First-principles data

S on the Se site (SSe) in Ga1 In2 Se1 Te2 [C2, No. 5] (1 of 5 replaced) was studied in r2SCAN+D3(BJ)-ATM+SOC, where its electronic DOS in a window of about ±0.4 eV centered on the Fermi energy equals 0.376 states/eV per atom.
A neutral La vacancy (VLa) (site 2 of 3) in La4 O4 Sb3 [C2, No. 5] (33-atom supercell) was studied in GGA-PBEsol, where its electronic DOS in a window of about ±0.4 eV centered on the Fermi energy equals 0.288 states/eV per atom.
TaNbNi2Pt2 [Pmm2] was studied in GGA-PBEsol, where its electronic DOS in a window of about ±0.4 eV centered on the Fermi energy equals 0.666 states/eV per atom and its formation energy referenced to the Pmmn phases of NbNiPt and TaNiPt equals 2.131 meV atom⁻¹.
ordered InP0.5Sb0.5 [P-1, No. 2] was studied in AM05, where its electronic DOS in a window of about ±0.4 eV centered on the Fermi energy equals 0.327 states/eV per atom.
Within TM, Mg1 O4 Ru1 [Pnc2, No. 30] is found to have an electronic DOS in a window of about ±0.4 eV centered on the Fermi energy of 0.639 states/eV per atom.
Within HSE12s, Al1 Si1 Sr1 Zn2 [I4mm, No. 107] is found to have an electronic DOS in a window of about ±0.4 eV centered on the Fermi energy of 0.200 states/eV per atom.
Within r²SCAN, Ti on the Sc site (TiSc) in Sc1 Zn2 [P-62m, No. 189] (1 of 9 replaced) is found to have an electronic DOS in a window of about ±0.4 eV centered on the Fermi energy of 0.482 states/eV per atom.
Within GGA-PBEsol, Se on the N site (SeN) in C1 Hf2 N1 Zr2 [Cmmm, No. 65] (1 of 4 replaced) is found to have an electronic DOS in a window of about ±0.4 eV centered on the Fermi energy of 0.518 states/eV per atom.
Sr4 Zn1 [Pm-3m, No. 221] was studied in BEEF-vdW, where its electronic DOS in a window of about ±0.4 eV centered on the Fermi energy equals 1.345 states/eV per atom.
Within HISS, a neutral Hf interstitial (Hf_i) in ordered Sc7Hf0.5Ti0.5 [Amm2, No. 38] (32-atom supercell) is found to have an electronic DOS in a window of about ±0.4 eV centered on the Fermi energy of 0.969 states/eV per atom.
Pd2 Si2 Zn1 [C2/m, No. 12] was studied in r2SCAN+D3(BJ)-ATM, where its electronic DOS in a window of about ±0.4 eV centered on the Fermi energy equals 0.284 states/eV per atom.
A neutral Sc vacancy (VSc) (6-fold site) in C2 F1 Sc4 [R-3m, No. 166] (28-atom supercell) was studied in GGA-PBEsol, where its electronic DOS in a window of about ±0.4 eV centered on the Fermi energy equals 0.508 states/eV per atom.
Within HSE, Ni on the Al site (NiAl) in Al1 C1 Ti3 [R-3m, No. 166] (1 of 7 replaced) is found to have an electronic DOS in a window of about ±0.4 eV centered on the Fermi energy of 0.444 states/eV per atom.
Within GGA-PBEsol, neutral Pt on the Sn site (PtSn) in Co1 Pt9 Sn2 [P4/mmm, No. 123] (24-atom supercell) (remark: not the ground state) is found to have an electronic DOS in a window of about ±0.4 eV centered on the Fermi energy of 1.004 states/eV per atom, a spin polarisation in the vicinity of the Fermi level of -17.14 % and a highest spin moment of any atom of 2.182 Bohr magnetons.
Within rev-vdW-DF2, V substituting for As in Cu3AsS4 [P-43m] (1 in 4) (remark: doubtful: the average over energy may be far from the value at the Fermi level itself, and can even change the other way) is found to have an electronic DOS in a window of about ±0.4 eV centered on the Fermi energy of 0.394 states/eV per atom.
Within MS-PBEl, Co6 Ge2 Si1 [P-62m, No. 189] is found to have an electronic DOS in a window of about ±0.4 eV centered on the Fermi energy of 0.763 states/eV per atom, a spin polarisation in the vicinity of the Fermi level of -63.58 % and a highest spin moment of any atom of 1.319 Bohr magnetons.
A neutral Y vacancy (VY) (3-fold site) in Si1 Y3 [Pnma, No. 62] (32-atom supercell) was studied in SOGGA11, where its electronic DOS in a window of about ±0.4 eV centered on the Fermi energy equals 1.193 states/eV per atom.
Zn on the Ge site (ZnGe) in Co1 Ge2 Ni5 [Pbam, No. 55] (1 of 8 replaced) was studied in r²SCAN, where its electronic DOS in a window of about ±0.4 eV centered on the Fermi energy equals 0.590 states/eV per atom, its spin polarisation in the vicinity of the Fermi level equals -39.24 % and its total spin moment per cell equals 7.835 Bohr magnetons.
Within r²SCAN, a neutral Nb vacancy (VNb) (site 1 of 4) in Nb15 Ru1 [Pm-3m, No. 221] (32-atom supercell) is found to have an electronic DOS in a window of about ±0.4 eV centered on the Fermi energy of 1.162 states/eV per atom.
Within rev-vdW-DF2, Fe2P-type palladium silicide is found to have an electronic DOS in a window of about ±0.4 eV centered on the Fermi energy of 0.224 states/eV per atom.
Within r2SCAN+SOC, Cu1 Ga1 Ta4 [I422, No. 97] is found to have an electronic DOS in a window of about ±0.4 eV centered on the Fermi energy of 0.656 states/eV per atom.
Pd2InPb3 [Fmm2] was studied in LDA, where its electronic DOS in a window of about ±0.4 eV centered on the Fermi energy equals 0.401 states/eV per atom and its formation energy referenced to the I4/mcm phases of PdIn2 and PdPb2 equals 7.365 meV atom⁻¹.
Within TM, Al1 In1 Sc1 [P-6m2, No. 187] is found to have an electronic DOS in a window of about ±0.4 eV centered on the Fermi energy of 0.438 states/eV per atom.
P on the Se site (PSe) (site 1 of 2) in Pd3 Se4 [R-3m, No. 166] (1 of 16 replaced) was studied in r²SCAN, where its electronic DOS in a window of about ±0.4 eV centered on the Fermi energy equals 0.407 states/eV per atom.